DFT results

InAlTe$_{3}$ (Cc), (010) surface, d$_{slab}$ = 19.3 Å; HSE; E$_{vac}$ − E$_{CBM}$: 4.02 eV